First-principles data

Formula; Space group; Functional; Result
NaCu2(SeO4)2(OH)2; C2/m, #12; DFT (r2SCAN); "electron mass (along b) 1.6 m_e; electron mass (at 5° from [101]) 33 m_e"
Ba3Sr2As3; P63/mcm, #193; r²SCAN+rVV10; "electron mass (in the ab plane) 0.53 m_e; electron mass (along c) 0.28 m_e"
CsTeF6; R-3m, #166; DFT (r2SCAN); "electron mass (in the ab plane) 8.1 m_e; electron mass (along c) 4.3 m_e"
Na2UPuN4; P2/m, #10; DFT (r2SCAN); "electron mass (at 3° from c) 5.2 m_e; electron mass (along b) 6.7 m_e; electron mass (at 3° from the normal to the bc plane) 42 m_e"
BaPtIO6; P312; DFT (r2SCAN); "electron mass (in the ab plane) 5.1 m_e; electron mass (along c) 45 m_e"
TaSe4Cl6; P-1; r²SCAN+rVV10; "electron mass (at 17° from [1−1−1]) 2.3 m_e; electron mass (at 27° from the normal to the ac plane) 5.4 m_e; electron mass (at 26° from a) 12 m_e"
Mn(SO4)2; P-1, #2; r²SCAN+U+rVV10; "electron mass (along [1−10]) 2.2 m_e; electron mass (at 2° from [110]) 5.8 m_e"
Rb2MgCrF6; I4/mmm, #139; r²SCAN+U; electron mass (in the ab plane) 3.0 m_e